First-principles data

DD-r²SCAN predicts that a C atom occupying an O lattice site in ferroelectric orthorhombic HfO2 (oxygen site having 4 hafnium neighbours, mean distance 2.18 Å, excess of spin-up over spin-down worth 0 μB at charge +2 and 1 μB at charge +1, charge +2 relaxed to a metastable form) (remark: a lower electronic state was found; such values missed their lab check) has an emission FWHM at 0 K for electron capture in charge state +2 of 0.56 eV and a PL band width W(0 K) for hole capture by the +1 state of 0.54 eV. DFT-r2SCAN gives an O atom (bonded to 1 Ga and 2 Zn; 2.87 Å from the defect) at interstitial H (charge -1; as H on metal; nearest metals Zn at 1.7 Å, Ga at 1.8 Å, Ga at 2.7 Å, Zn at 2.8 Å and Zn at 3.0 Å) in amorphous oxide of Ga and Zn in the atomic ratio 1:2 (remark: not checked against measurements; a learned potential made the glass; usually not the lowest form at this charge; includes a lasting rearrangement of the glass; without the cell's charged background, about 0.2 eV higher per unit of positive charge; with the core hole its sign may differ) an initial-state O 1s core-level shift (CLS) from the mean O binding energy in the defect-free film of 0.06 eV and a defect-induced initial-state shift in the O 1s binding energy of the same atom of -0.17 eV. ωB97M-V//r²SCAN+rVV10 predicts that the ligand transfer F* + AlCl(CH3)2 → Cl* + AlF(CH3)2, which hands Cl to a top Ga atom (originally bonded to 5 F; already with 1 Cl in place of as many F) on fivefold site of GaF3(01-12) (in-plane supercell area: 2.01 nm2) (remark: r2SCAN+rVV10 missed its lab check on barriers; a higher saddle may lie on the way; no saddle was found; other bonds change too; the ligand ends on another atom) has an activation energy referenced to the starting configuration of the path of 1.71 eV. DFT-r2SCAN predicts that C on Si's site with added H near the SiO2/4H-SiC(11-20) interface (2.3 Å on the 4H-SiC side of interface 1) (remark: one site in one model; this method missed its lab check) has a r(C-H) at charge 0 of 1.095 Å, a harmonic C–H stretching wavenumber in charge state 0 of 2879 cm-1, an anharmonic C-H stretch wavenumber, charge state 0 of 2634 cm-1, a harmonic C-D stretch wavenumber at charge state 0 of 2114 cm-1 and an anharmonic ν(C-D), q = 0 of 1985 cm-1.